{"formula": "CuNi2AsO6", "sg": "P1", "xc": "r2SCAN+U", "number of 4p electrons per arsenic atom in filled states": 1.1, "normalized first moment of the occupied As 4p projected density of states about the VBM [eV]": -6.12, "number of 2p electrons per oxygen atom in filled states": 5.0, "normalized first moment of the occupied O 2p projected density of states about the VBM [eV]": -3.54}